Computed values

diamond cubic Si [Fd-3m], (111) surface, 9.4 Å film, hydrogen-capped | revPBE | ionization potential (IP): 4.79 eV
monoclinic ordered Sc0.75Al0.25N(010) surface [C2/m], 4.6 Å thick layer | DFT (r2SCAN) | ionization potential (IP): 3.67 eV